Computed values

compound	symmetry	method	remark	formation energy from the elements [eV/atom]	measured
K2HSeI	P2_1/m	DFT (PBEsol)	-	-1.06	-
MgCdZn2Te3S	Cm	SevenNet-0+D3(BJ) (machine-learned potential)	-	-0.58	-
SnS2	Pbcn	rSCAN	-	-0.32	SnS2 (P-3m1): formation enthalpy = -153.55 kJ/mol (298 K)
YPt2Si2	I4/mmm	r²SCAN+rVV10	-	-1.10	-
NaBTiO4	I-4	DFT (PBEsol)	-	-2.66	-
CsNaC2	Pmmn	DFT-LDA	-	0.41	-
CdZn4S5	R3m	r²SCAN+SOC	-	-0.94	-
ZrRu2N3	P4/mmm	r2SCAN meta-GGA	-	-0.23	-
SrInGaSnO6	R3	HSE06 hybrid DFT	-	-2.00	-
HfMoTi2N4	Pmm2	r²SCAN+D3(BJ)+SOC	-	-1.55	-
Sn2PtS3Se3	P3m1	rVV10	-	-0.38	-
NaGaSTe	Cc	HSE06 hybrid DFT	-	-0.89	-
MnCr2Te4	P-1	PET-OMat-S (machine-learned potential)	-	-0.22	-
AgPt5	P4/mmm	HSE06 hybrid DFT	-	0.00	-
ZrVO4	Pc	r2SCAN meta-GGA	-	-3.15	-
InAlTe3	R32	r2SCAN meta-GGA	-	-0.38	-
Ba2CuAg3O4	C2/m	MACE-MPA-0 (machine-learned potential)	-	-1.28	-
In2CH2	P-3m1	TM	-	0.64	-
Nb6As5P	P-62m	r2SCAN meta-GGA	-	-0.84	-
MgZn2SSe2	Cmc2_1	r²SCAN+SOC	doubtful: it includes the strain energy of another functional's geometry	-1.10	-
In3AlAsSb3	Cm	r2SCAN meta-GGA	-	-0.27	-
SnGe5S2Te4	Cm	PET-OMAD-S (machine-learned potential)	-	-0.17	-
In4N3As	Pmm2	r²SCAN+SOC	doubtful: it includes the strain energy of another functional's geometry	-0.03	-
BaSbO3	C2/m	MACE-MPA-0 (machine-learned potential)	-	-2.17	-